Simulation summary

* aqueous oxidation of the Si-As bond of SiH2(OH)-AsH2 (a cluster model of arsenic-doped silicon) by H2O2 with HF, extra explicit H2O: 3, etchant: 1 M and preassociated, oxidation: multistep: ωB97M-V/SMD//B3LYP-D4 (remark: this method missed its lab check; no saddle was found, so a constrained structure stands in for it) electronic energy of the first saddle point (Si–O bond making with H transfer) relative to the separated-reactant asymptote 42.2 kJ mol⁻¹
* Si-Si cleavage reaction between F⁻(aq) and the SiF₃-Si(OH)₃ cluster model of silicon, 3 additional explicit water molecules, 1 M etchant, associative mechanism: ωB97M-V/SMD//B3LYP-D4 (remark: this method missed its lab check) ΔE_elec of TS1 (Si-F formation) vs. separated reactants -66.4 kJ mol⁻¹, E_el(INT1, adduct) − E_el(separated reactants) -116.1 kJ mol⁻¹, E_el(TS2) − E_el(separated reactants) for Si-O bond formation and H transfer -46.7 kJ mol⁻¹, ΔE_elec of INT2 (adduct) vs. separated reactants -57.6 kJ mol⁻¹, electronic energy of the third transition state relative to the separated reactants (Si-Si breaks) -30.1 kJ/mol, ΔE(INT3) from separated reactants, cleaved bond and new group on the center -62.8 kJ mol⁻¹
* Si–N bond cleavage by aqueous OH⁻ in the silicon nitride cluster model SiF₃-NHSiH₃, 4 additional explicit water molecules, 1 M etchant, associative mechanism: ωB97M-V/SMD//B3LYP-D4 (remark: this method missed its lab check; the vibrations don't confirm a saddle) electronic energy of the first saddle point (Si–O bond making with H transfer) relative to the separated-reactant asymptote -32.5 kJ mol⁻¹
* Si-H cleavage reaction between the F⁻ anion and silicon in aqueous media (cluster model: SiH(SiH₃)F-H), 3 additional explicit water molecules, 1 M etchant, associative mechanism: ωB97M-V/SMD//B3LYP-D4 (remark: this method missed its lab check; no saddle was found, so a constrained structure stands in for it) ΔE_elec of TS1 (Si-F formation) vs. separated reactants -23.7 kJ mol⁻¹
* Ge–Si bond oxidation by aqueous H₂O₂/HF in the GeH₂(OH)-SiH₃ cluster model of SiGe, extra explicit H2O: 3, etchant: 1 M and preassociated, oxidation: multistep: ωB97M-V/SMD//B3LYP-D4 (remark: this method missed its lab check; no saddle was found, so a constrained structure stands in for it) ΔE_elec of TS1 (Si-F formation) vs. separated reactants 28.4 kJ mol⁻¹
* Si–Si bond rupture in aqueous medium with HF₂⁻ as the etching species (silicon represented by the cluster Si(SiH₃)(OH)₂–SiH₃), +1 explicit H2O, [etchant] = 1 M, associative route: ωB97M-V/SMD//B3LYP-D4 (remark: this method missed its lab check; the vibrations don't confirm a saddle; with so few waters the separated reactants lie too high, so the etchant seems too reactive) ΔE_elec of TS1 (Si-F formation) vs. separated reactants -16.3 kJ mol⁻¹
* HF₂⁻-induced splitting of the Si–Si linkage in SiH₂(OH)-SiH₃ (a molecular model of silicon) in water with NH₄⁺ present, 3 extra explicit H2O, [preassociated etchant] = 1 M, associative mechanism: ωB97M-V/SMD//B3LYP-D4 (remark: this method missed its lab check; no saddle was found, so a constrained structure stands in for it) electronic energy of the first saddle point (Si–F bond making with 2 H transfers) relative to the separated-reactant asymptote 24.6 kJ mol⁻¹
* reaction of the F⁻ anion with the silicon nitride model compound SiF₃-N(SiH₃)₂ to break the Si–N bond under aqueous conditions, 2 additional explicit water molecules, 1 M etchant, associative mechanism: ωB97M-V/SMD//B3LYP-D4 (remark: this method missed its lab check; no saddle was found, so a constrained structure stands in for it) ΔE_elec of TS1 (Si-F formation) vs. separated reactants -22.7 kJ mol⁻¹
* neutral Si–Ge bond hydrolysis in SiH₂(GeH₃)–GeH₃ (SiGe cluster model) in water, microsolvated by 2 additional waters, in pure water, direct adduct-free channel: ωB97M-V/SMD//B3LYP-D4 (remark: this method missed its lab check; no saddle was found, so a constrained structure stands in for it) electronic energy of the first transition state relative to the separated reactants (Si-O forms, Si-Ge breaks and H transfer) 84.1 kJ/mol